Calculated properties

Calculations on Co₁₁Pd₃ in P3m1 (+2.4% biaxial strain in the (0001) plane, other dimensions held) with MACE-MPA-0 (machine-learned potential) yield a ΔE vs. the undeformed cell of 18.54 meV per atom and an average in-plane stress (tensile positive) of 9.560 GPa. With MACE-MPA-0 (machine-learned potential), we obtain for Sc2InAlN4 in P2/m (+2.25% uniaxial strain along [001]) a ΔE vs. the undeformed cell of 5.528 meV per atom and a σ (uniaxial, tension positive) of 7.007 GPa.